Calculated properties

* the reaction AlH2Cl* → AlHCl* + H* on Al-terminated Al3Ta(110): r²SCAN+rVV10//rev-vdW-DF2 (remark: the same calculation in rev-vdW-DF2 missed its lab check; the top lies below the separated reactants or products) activation barrier from the adsorbed reactant 0.65 eV, energy of the transition state relative to the gas-phase reactant -1.74 eV
* beta-gallia (space group C2/m), carbon at the oxygen position, O site with Ga coordination number 3 and average bond distance 1.91 Å, supercell moment 0 μB for charge +4, 1 μB for charge +3, metastable atomic arrangement for charge +4: HISS (remark: it has rearranged away from the named sites; one charge is never the lowest (negative U); an unsure charge correction) mass-weighted displacement ΔQ between the charge states (+4/+3) 3.06 amu^½ Å, largest displacement of an atom between the charge states (+4/+3) 0.20 Å
* interstitial H in amorphous In-Ga-Zn oxide (In:Ga:Zn = 2:1:3): r²SCAN (remark: a learned potential made the glass; not checked against measurements; some of its traps are shallow in r2SCAN, and may ionise in a larger cell) standard deviation over sites of the energy as a hydroxyl beside two trapped electrons less that as a hydride (charge -1) 0.44 eV
* neutral Cu atom interacting with a neutral Sb atom in vacuum, lowest electronic state found, unrestricted calculation: scalar-relativistic Hartree-Fock (remark: unlike r2SCAN's) net number of unpaired spins (0.4 Å apart) 0.00, net number of unpaired spins (1 Å apart) 2